Calculated properties

Within DD-PBE0 on HSE06 geometries, chromium replacing gallium (Cr_Ga) in gallium nitride (GaN) (charge +1, spin 1, about C3v symmetry, nucleus: Ga with 4 N at 1.93 to 1.99 Å, 3.2 Å from the atom with the most spin, mean of 6 alike) (remark: the isotropic part lacks core polarization) is found to have a ⁶⁹Ga isotropic hyperfine coupling of 26.1 MHz and an anisotropic part (A∥ − a_iso)/2 of the ⁶⁹Ga hyperfine interaction of 1.71 MHz.

Within PBEsol on HSE06 geometries, chromium replacing gallium (Cr_Ga) in monoclinic gallium oxide (charge +1, spin 1, on the Ga site with 6 O at a mean 2.00 Å, about Cs symmetry, nucleus: Ga with 4 O at 1.83 to 1.89 Å, 3.44 Å from the atom with the most spin, mean of 2 alike) (remark: the isotropic part lacks core polarization) is found to have a ⁶⁹Ga isotropic hyperfine coupling of 7.40 MHz and an anisotropic part (A∥ − a_iso)/2 of the ⁶⁹Ga hyperfine interaction of 0.68 MHz.

Within PBEsol on HSE06 geometries, a tin–zinc defect pair (Sn_In–Zn_Ga) in IGZO (InGaZnO4) in P2/m (Ga and Zn ordered in rows, charge +1, spin 1/2, on the In site with 6 O at a mean 2.19 Å, about Cs symmetry, nucleus: Ga with 5 O at 1.89 to 2.00 Å, 1.94 Å from the atom with the most spin) (remark: not a gapped ground state in this method; the isotropic part lacks core polarization) is found to have a ⁶⁹Ga isotropic hyperfine coupling of -45.3 MHz and an anisotropic part (A∥ − a_iso)/2 of the ⁶⁹Ga hyperfine interaction of 0.11 MHz.